Computed values

collision-limit rate theory on CCSD(T)//ωB97X-D3(BJ) run on gas-phase ligand exchange Al(CH3CH(CH3)O)(CH3)2 + Ga(CH3)3 → Al(CH3)3 + Ga(CH3CH(CH3)O)(CH3)2 (remark: not checked against measurements; no saddle was found, and the real rate may be far lower) finished: log10 of an upper bound on the rate constant in cm³ molecule⁻¹ s⁻¹ (100 °C, high-pressure limit) = -17.9, log10 of an upper bound on the rate constant in cm³ molecule⁻¹ s⁻¹ (200 °C, high-pressure limit) = -16.1, log10 of an upper bound on the rate constant in cm³ molecule⁻¹ s⁻¹ (300 °C, high-pressure limit) = -15.0, log10 of an upper bound on the rate constant in cm³ molecule⁻¹ s⁻¹ (400 °C, high-pressure limit) = -14.1
transition-state theory on RPBE with r2SCAN+rVV10's prefactor run on a single Ti adatom at an A step (with a square microfacet) of Al(111) (remark: the same calculation in r2SCAN+rVV10 missed its lab check on barriers; the adatom is metastable, as it's lower once it enters or rearranges the surface) finished: rate per path of hopping along the step's foot (25 °C) = 6.6e+06 s⁻¹, rate per path of hopping along the step's foot (100 °C) = 9.6e+07 s⁻¹, rate per path of hopping along the step's foot (250 °C) = 2.1e+09 s⁻¹, rate per path of hopping along the step's foot (400 °C) = 1.1e+10 s⁻¹
r²SCAN run on GaP (space group #216), As_Ga at the Ga core of the perfect 60° dislocation, Burgers vector 1/2⟨110⟩, line along ⟨110⟩, glide plane (111), core structure: glide set, with a 5/7 ring and a single period, one defect per 15.4 Å of line (remark: this method missed its lab check in Si) finished: binding energy to the dislocation (positive if they attract, Fermi level at mid-gap, charge 0 at the core and +1 in the bulk) = 2.93 eV, binding energy to the dislocation (positive if they attract, charge 0) = 2.87 eV
r2SCAN+rVV10 run on clean amorphous Al2O3 surface, surface Al atom (bonded to 5 O; 2.4 Å below the adsorbate-free surface's top heavy atom; one of 2 alike) beside intact adsorbed pyridine, coverage 0.90 per nm² (remark: one small patch, and a learned potential made the glass; a bond of the surface opens) finished: shortest bond length Al-O = 1.75 Å, longest bond length Al-O = 2.16 Å
B2GP-PLYP-D3(BJ)//ωB97X-D3(BJ) run on the gas-phase dissociative electron attachment e⁻ + MnCp(CO)2(PF3) → MnCp(CO)2 + PF3⁻ (remark: not checked against measurements; the double hybrid and the other functionals disagree; a ground state's spin is unsure; spin-contaminated) finished: thermochemical threshold energy at 0 K = 3.69 eV
r2SCAN+rVV10 run on surface-fluorinated monoclinic ZrO2(-111) (F coverage: 18.0 atoms/nm²), reaction Zr(OCH3)* + F* + Si(CH3)3(OCH3)(g) → Zr(OCH3)2* + SiF(CH3)3(g) at a top Zr atom (originally bonded to 6 F; already out on the surface, 6.4 Å from its lattice site), in a rebuilt form of the surface, 1.33 nm² cell (remark: not checked against measurements; includes a rearrangement of the surface; the surface has many rebuilt forms, and lower ones may exist; the surface is metastable, as it has a lower form) finished: reaction energy of the ligand's uptake = -0.57 eV
HSE06 on r2SCAN+rVV10 geometries run on anatase TiO2 supercell of 16 formula units with 1 Pb and 2 Ta substituting for Ti, lowest arrangement found, stress-free, space group P1 (remark: not checked against measurements) finished: calculated band gap = 2.22 eV
r²SCAN run on alpha-quartz GeO2 (space group P3121), P on Ge's site next to a vacancy of O, charge -1, C1 symmetry, local vibrational mode: the highest of 7, mainly a stretch of O-P (remark: its lab check passed, but had no case like this) finished: harmonic wavenumber = 1220 cm-1, harmonic wavenumber (¹⁸O in place of ¹⁶O at an O 1.48 Å from the defect's P) = 1183 cm-1
r²SCAN run on β-Ga2O3, C_{O}–Zr_{Ga} complex, in its lowest form at each charge (remark: the pair may not be bound; its two charges lie on unlike sites or axes; not checked against measurements) finished: transition level above valence band (+1/-1) = 2.36 eV, pressure coefficient of the transition level's height above the valence band (+1/-1) = 19 meV/GPa, pressure coefficient of the transition level's depth below the conduction band (+1/-1) = 26 meV/GPa
RPBE-D3//r2SCAN+rVV10 run on W(NtBu)2(NMe2)2 adsorbed on fluorinated wurtzite ZnO(10-10), with 11.9 F per nm², coverage 0.50 per nm², intact (remark: not checked against measurements; the surface is metastable, as it has a lower form; a bond of the surface opens) finished: adsorption energy (negative if bound) = -1.97 eV
DD-r2SCAN run on monoclinic HfO2 (space group #14), W_{i}, net spin 1 μB at charge -3 and 0 μB at charge -4 (remark: one charge is never the lowest (negative U); such barriers missed their lab check, and real ones can be far lower) finished: classical capture barrier from the configuration-coordinate curves (electron capture at charge -3) = 0.11 eV, Marcus capture barrier (electron capture at charge -3) = 0.04 eV
PBE0-D3(BJ)/SMD//B3LYP-D4 run on Si–C bond cleavage in the low-k organosilicate cluster model Si(OSiH3)2(OH)–CH3 by two HF molecules in aqueous solution, 3 further explicit waters, etchant at 1 mol/L, its parts already together, associative path (remark: this method missed its lab check; the change with temperature is unreliable) finished: log10 of the Eyring rate per bond in s⁻¹ (80 °C, 1 mol/L of preassociated etchant) = -14.7
ωB97M-V/SMD//B3LYP-D4 with no outer waters run on [Co(C3H4N2)(OH)(H2O)4]²⁺ in aqueous solution, octahedral, singlet, ligand bound by 1 ring N, protonated at ring N; ligand, in any protonation state: imidazole finished: HOMO energy = -9.572 eV, LUMO energy (may be a diffuse state) = -0.448 eV, continuum solvation energy = -870.3 kJ/mol, dipole moment (about the center of mass) = 3.41 D
rev-vdW-DF2 run on Al(CH3CH(CH2)CH3)2(dmap) adsorbed on Al-terminated NiAl(100), dmap: 1-dimethylamino-2-propoxide finished: zero-point energy change on adsorption = -0.05 eV, net Bader charge on the adsorbate = -0.72 e, work function change on adsorption (one adsorbate per 1.49 nm²) = -0.72 eV, highest harmonic wavenumber of the adsorbate = 3032 cm-1
transition-state theory on r2SCAN+rVV10 run on a-HfAl2O5, reaction Al-O + H2 → Al-H + H-O of one molecule with one Al-O bond, at one 1.8 Å bond picked for a low transition state, with the attacked Al bonded to 4 O, and the leaving O to 3 Al at angles of 120° and 131° to the bond (remark: not checked against measurements; a learned potential made the glass; other bonds change too; the search is unsure in glasses with a metal; rough, as the saddle's unstable mode wasn't resolved; includes a lasting rearrangement of the glass; no tunnelling or back reaction) finished: log10 of the rate per bond in s⁻¹ (in equilibrium with the gas at 1 bar, 400 °C) = 0.4, log10 of the rate per bond in s⁻¹ (in equilibrium with the gas at 1 bar, 900 °C) = 3.0
DD-r2SCAN run on GaInO4Zn (space group #10), Mg_{Zn}–Vac_{In} complex, with its cations ordered, on the In site with 6 O neighbours at a mean 2.19 Å, net spin 2 μB at charge -1 and 1 μB at charge -2 (remark: the same atoms are lower as another defect; from an extrapolated curve; such barriers missed their lab check, and real ones can be far lower) finished: classical capture barrier from the configuration-coordinate curves (electron capture at charge -1) = 0.11 eV, classical capture barrier from the configuration-coordinate curves (hole capture at charge -2) = 0.18 eV
r2SCAN on r2SCAN+rVV10 geometries run on NH2/NH-terminated β-Si3N4(0001) with 6.0 NH2 nm⁻² and 6.0 NH nm⁻², surface N atom (bonded to H and Si, and to Ta of the adsorbate; accepting an H bond from N, donating an H bond to N; level with the adsorbate-free surface's top heavy atom) beside the adsorbed product of the step N-Ta(NtBu)(NEt2)2* + NH3 → N-Ta(NtBu)(NH2)(NEt2)* + HNEt2 (earlier: Ta(NtBu)(NEt2)3 binds at N-H and loses NEt2 as HNEt2), coverage 0.67 per nm² (remark: the product may have lower forms) finished: Bader charge of N (ground state) = -1.78 e, Bader charge of N (with the core hole, counting its charge) = -1.47 e
harmonic transition-state theory on rev-vdW-DF2 run on reaction Al(N(CH3)2)(dmap)* → Al(N(CH3)2)* + dmap* on Al/Cu-terminated θ-CuAl2(101), dmap: 1-dimethylamino-2-propoxide (remark: this method missed its lab check on barriers; DFT didn't follow the whole path) finished: log10 of the forward rate constant in s⁻¹ (200 °C) = -0.8, log10 of the forward rate constant in s⁻¹ (300 °C) = 1.9, log10 of the forward rate constant in s⁻¹ (400 °C) = 3.8, log10 of the backward rate constant in s⁻¹ (300 °C, per site at unit coverages) = 5.0
r2SCAN+rVV10 run on CuBr (110) surface, reaction Cu* + PMe3(g) → Cu(PMe3)* at a top Cu atom (originally bonded to 3 Br), 1.78 nm² cell (remark: not checked against measurements; the whole slab distorted, so it may not be the real surface) finished: reaction energy of the ligand's uptake = -1.53 eV
LAK on r2SCAN geometries run on a-In-Ga-O (cation ratio In:Ga = 1:2), O atom (bonded to 1 In and 2 Ga; 2.68 Å from the defect) at an O vacancy holding one H (charge +1; as H on metal; the missing O was bonded to 1 In and 2 Ga; nearest metals Ga at 1.7 Å, In at 2.0 Å, Ga at 2.6 Å, Ga at 3.3 Å and In at 3.4 Å) (remark: such values missed their lab check; a learned potential made the glass) finished: quadrupole coupling C_Q of ¹⁷O = 4.68 MHz
r²SCAN run on W (space group #229), periodically ordered alloy containing 1 Te_W per 16 W lattice sites, neutral W15Te cell of symmetry Pm-3m, in tension along [100], other stresses relaxed finished: transverse strain (perpendicular to the load and to [010], at 1% tensile strain) = -0.3 %, transverse strain (perpendicular to the load and to [010], at 2.5% tensile strain) = -0.8 %, transverse strain (perpendicular to the load and to [010], at 5% tensile strain) = -1.6 %, transverse strain (perpendicular to the load and to [010], at 7.5% tensile strain) = -2.3 %, transverse strain (perpendicular to the load and to [010], at 10% tensile strain) = -3.1 %, transverse strain (perpendicular to the load and to [010], at 12.5% tensile strain) = -3.9 %
DD-r2SCAN run on monoclinic ZrO2 (space group P21/c), interstitial N, net spin 1 μB at charge +2 and 0 μB at charge +1 (remark: the host also self-traps holes; such barriers missed their lab check, and real ones can be far lower) finished: classical capture barrier from the configuration-coordinate curves (hole capture at charge +1) = 0.12 eV, Marcus capture barrier (hole capture at charge +1) = 0.04 eV
r²SCAN run on amorphous phase of In-Ga-Zn-O with 3:1:2 cation stoichiometry, Zn atom (bonded to 4 O; 2.67 Å from the defect) at interstitial H (charge -1; as a hydroxyl; nearest metals In at 2.5 Å, In at 2.6 Å, Zn at 2.6 Å, Zn at 2.7 Å and Zn at 2.7 Å) (remark: such values missed their lab check; a learned potential made the glass; metals trap two of the electrons, and in HSE06 such forms are almost never as stable as charge +1; includes a lasting rearrangement of the glass) finished: quadrupole coupling C_Q of ⁶⁷Zn = -21.6 MHz, field-gradient asymmetry η = 0.77
r²SCAN run on wurtzite BeO (space group #186), F_{O}–Vac_{Be} complex, in its lowest form at each charge (remark: not checked against measurements) finished: lowest principal value of the elastic dipole (positive if it expands the crystal) (charge -1, Fermi level at the valence band top) = 0.2 eV, middle principal value of the elastic dipole (positive if it expands the crystal) (charge -1, Fermi level at the valence band top) = 6.6 eV, highest principal value of the elastic dipole (positive if it expands the crystal) (charge -1, Fermi level at the valence band top) = 7.3 eV